DFT results

Q: What does harmonic transition-state theory on optB88-vdW//rev-vdW-DF2 give for the reaction Mo(NH)Br3* → Mo(HBr)NBr2* on Mo/N-terminated β-Mo2N(001) (remark: the same calculation in rev-vdW-DF2 missed its lab check on barriers; a bond is so stretched that an adsorbate may be little more than its pieces; the program warned about an electronic state)?
A: The log10 of the backward rate constant in s⁻¹ (300 °C) is 8.4.

Task: estimate the harmonic transition-state theory on r2SCAN+rVV10//rev-vdW-DF2 result for loss of one O atom from adsorbed OSiO to the surface, forming SiO* and O*, on Si-terminated TaSi2(10-12) (remark: the same calculation in rev-vdW-DF2 missed its lab check on barriers; the surface itself rearranges).
Answer: log10 of the backward rate constant in s⁻¹ (300 °C, per site at unit coverages) 5.7

Task: estimate the harmonic transition-state theory on rev-vdW-DF2 result for the reaction Si3H8* → SiH3SiH2* + SiH3* on Co/Si-terminated CoSi2(110) (remark: this method missed its lab check on barriers; a bond is so stretched that an adsorbate may be little more than its pieces; a lower path, on which other bonds change too, may exist; it probably has a faster way to split; only an estimate, as no saddle converged; a reactant or product has no intact minimum).
Answer: log10 of the backward rate constant in s⁻¹ (300 °C, per site at unit coverages) -7.7

Q: What does harmonic transition-state theory on optB88-vdW//rev-vdW-DF2 give for splitting of chemisorbed SiF2I2 into adsorbed SiFI2 and a fluorine adatom on Si-terminated WSi2(112) with the tetragonal structure (remark: the same calculation in rev-vdW-DF2 missed its lab check on barriers; the surface itself rearranges; a lower path, on which other bonds change too, may exist)?
A: The log10 of the backward rate constant in s⁻¹ (300 °C, per site at unit coverages) is -5.0.

Task: estimate the harmonic transition-state theory on rev-vdW-DF2 result for the reaction Ru(CH2CHCHCH2)(PhEt)* + O* → Ru(cyclo[C(CHCH3)CHCHCHCHCH])(CH2CHCHCH2)* + OH* on Ru(10-11) (PhEt: ethylbenzene) (remark: this method missed its lab check on barriers; a bond is so stretched that an adsorbate may be little more than its pieces; the barrier may be far too high, as the path may not begin at the reactant's lowest pose).
Answer: log10 of the backward rate constant in s⁻¹ (300 °C, per site at unit coverages) 0.4

Task: estimate the harmonic transition-state theory on optB88-vdW//rev-vdW-DF2 result for the reaction CH3O* → HCHO* + H* on Si-terminated NbSi2(10-12) (remark: the same calculation in rev-vdW-DF2 missed its lab check on barriers; the surface itself rearranges).
Answer: log10 of the backward rate constant in s⁻¹ (300 °C, per site at unit coverages) 1.3

Task: estimate the harmonic transition-state theory on optB88-vdW//rev-vdW-DF2 result for the reaction Pt(CH3)2(Cp)* → Pt(CH3)(Cp)* + CH3* on Si-terminated PtSi(011) (axes b < a < c) (remark: the same calculation in rev-vdW-DF2 missed its lab check on barriers; the surface itself rearranges; the barrier may be far too high, as the path may not begin at the reactant's lowest pose).
Answer: log10 of the backward rate constant in s⁻¹ (300 °C, per site at unit coverages) -3.4

Task: estimate the harmonic transition-state theory on RPBE//rev-vdW-DF2 result for the reaction SiClI* → SiCl* + I* on Ni/Si-terminated NiSi(111) (remark: the saddle has no imaginary mode on a rigid slab; the surface itself rearranges; the barrier may be too low, as DFT didn't follow the whole path).
Answer: log10 of the backward rate constant in s⁻¹ (300 °C, per site at unit coverages) 4.1

Q: What does harmonic transition-state theory on r2SCAN+rVV10//rev-vdW-DF2 give for SiHI3* → SiHI2* + I* on the Si-terminated (10-11) surface of hexagonal MoSi2 (remark: the same calculation in rev-vdW-DF2 missed its lab check on barriers; the surface itself rearranges; an adsorbate has partly split; the saddle is mainly another motion than the bond's breaking; further bonds break past the saddle)?
A: The log10 of the backward rate constant in s⁻¹ (300 °C, per site at unit coverages) is -3.8.

Task: estimate the harmonic transition-state theory on rev-vdW-DF2 result for Mo–Cl bond scission in MoCl* to give Mo* and Cl* on Si-modified Mo(321) (16.2 Si adatoms per nm²) (1.11 nm² surface supercell) (remark: this method missed its lab check on clean surfaces' barriers; the surface itself rearranges; the layer rearranges into a higher form than its reference, and a lower one may exist).
Answer: log10 of the backward rate constant in s⁻¹ (300 °C, per site at unit coverages) 8.6

Task: estimate the harmonic transition-state theory on rev-vdW-DF2 result for the reaction Al(CH3)2(Cp)* → Al(CH3)(Cp)* + CH3* on Al-terminated θ-CuAl2(001) (remark: this method missed its lab check on barriers; a bond is so stretched that an adsorbate may be little more than its pieces).
Answer: log10 of the backward rate constant in s⁻¹ (300 °C, per site at unit coverages) 8.4

Q: What does harmonic transition-state theory on rev-vdW-DF2 give for the reaction CH3N* → CH3* + N* on Al-terminated γ-TiAl(110) (remark: this method missed its lab check on barriers; a lower minimum than the products' lies just after the saddle)?
A: The log10 of the backward rate constant in s⁻¹ (300 °C, per site at unit coverages) is -2.3.

Task: estimate the harmonic transition-state theory on RPBE//rev-vdW-DF2 result for the reaction Ta(CH3)3Cl2* + Al(CH3)3* → Al(CH3)3Cl* + Ta(CH3)3Cl* on the Al-terminated Al3Ta(110) surface (remark: DFT didn't follow the whole path).
Answer: log10 of the backward rate constant in s⁻¹ (300 °C, per site at unit coverages) -2.3

Q: What does harmonic transition-state theory on r2SCAN+rVV10//rev-vdW-DF2 give for the reaction Co(iPr-dad)2* → Co(CH3CH(CH3)NCHCHNC(CH3)CH3)(iPr-dad)* + H* on Al/Co-terminated CoAl(110) (iPr-dad: 1,4-diisopropyl-1,4-diazabutadiene) (remark: the same calculation in rev-vdW-DF2 missed its lab check on barriers; the program warned about an electronic state; the slab's lower magnetic state isn't used)?
A: The log10 of the backward rate constant in s⁻¹ (300 °C, per site at unit coverages) is -10.1 and the log10 of the reaction probability per collision from the gas (300 °C) is 0.0.

Q: What does harmonic transition-state theory on optB88-vdW//rev-vdW-DF2 give for the decomposition of the BH adsorbate to B and H adatoms on rhodium (211) (remark: the same calculation in rev-vdW-DF2 missed its lab check on barriers; no saddle was found on the path)?
A: The log10 of the backward rate constant in s⁻¹ (300 °C, per site at unit coverages) is 10.5.

Q: What does harmonic transition-state theory on r2SCAN+rVV10//rev-vdW-DF2 give for iodine loss from adsorbed SiBrI (SiBrI* → SiBr* + I*) on the Si/Ti-terminated C54-TiSi2(131) slab with bulk axes a < b < c (remark: the same calculation in rev-vdW-DF2 missed its lab check on barriers; a lower path, on which other bonds change too, may exist; the barrier may be far too high, as the path may not begin at the reactant's lowest pose; the path may not begin at the reactant's pose)?
A: The log10 of the backward rate constant in s⁻¹ (300 °C, per site at unit coverages) is 5.8.

Task: estimate the harmonic transition-state theory on optB88-vdW//rev-vdW-DF2 result for Ta(NH)I3_ad + H_ad → Ta(NH)I2_ad + HI_ad on TaN(10-11) (ε phase, N-terminated) (remark: the same calculation in rev-vdW-DF2 missed its lab check on barriers; probably too high; only an estimate, as no saddle converged; a reactant or product has no intact minimum).
Answer: log10 of the backward rate constant in s⁻¹ (300 °C, per site at unit coverages) -4.4

Q: What does harmonic transition-state theory on optB88-vdW//rev-vdW-DF2 give for the reaction Al(CH3)3* → Al(CH3)2* + CH3* on Al/Ni-terminated NiAl(110) precovered with 8.5 CO per nm² (0.94 nm² cell) (remark: the same calculation in rev-vdW-DF2 missed its lab check on clean surfaces' barriers; the barrier may be far too high, as the top wasn't joined to the reactant; no saddle, as the path falls straight to the products)?
A: The log10 of the backward rate constant in s⁻¹ (300 °C, per site at unit coverages) is 9.0.

Q: What does harmonic transition-state theory on r2SCAN+rVV10//rev-vdW-DF2 give for SiH3_ad → SiH2_ad + H_ad on the (010) facet of ScSi terminated by both Sc and Si (axis lengths c < a < b) (remark: the same calculation in rev-vdW-DF2 missed its lab check on barriers; the program warned about an electronic state)?
A: The log10 of the backward rate constant in s⁻¹ (300 °C, per site at unit coverages) is 8.9.

Q: What does harmonic transition-state theory on optB88-vdW//rev-vdW-DF2 give for surface dissociation of adsorbed B2 to 2 adsorbed B atoms on the aluminum-terminated (110) facet of Al3Ti (remark: the same calculation in rev-vdW-DF2 missed its lab check on barriers; the surface itself rearranges; the saddle has no imaginary mode on a rigid slab; a lower path, on which other bonds change too, may exist)?
A: The log10 of the backward rate constant in s⁻¹ (300 °C, per site at unit coverages) is 9.1.

Task: estimate the harmonic transition-state theory on rev-vdW-DF2 result for Si3H8* + Cl* → SiH3SiH2SiH2* + HCl* on Si-terminated Mo5Si3(110) (remark: this method missed its lab check on barriers; a bond is so stretched that an adsorbate may be little more than its pieces; only an estimate, as no saddle converged; a reactant or product has no intact minimum).
Answer: log10 of the backward rate constant in s⁻¹ (300 °C, per site at unit coverages) 11.7

Q: What does harmonic transition-state theory on rev-vdW-DF2 give for the surface reaction Si2H6* + Cl* → SiH3SiH2* + HCl* on the Ru/Si-terminated (110) surface of CsCl-type RuSi (remark: this method missed its lab check on barriers; a bond is so stretched that an adsorbate may be little more than its pieces)?
A: The log10 of the backward rate constant in s⁻¹ (300 °C, per site at unit coverages) is 13.1.